Simulation summary

PdNiCuGa (I4̄m2, no. 119) was studied in RPA@r²SCAN, where its formation enthalpy equals -0.4 eV per atom. Within rVV10, BiRhI₆ (C2, no. 5) (-2.25% uniaxial strain along [100]) (remark: without LO-TO splitting) is found to have a maximum zone-center phonon frequency (no LO-TO splitting) of 189 1/cm.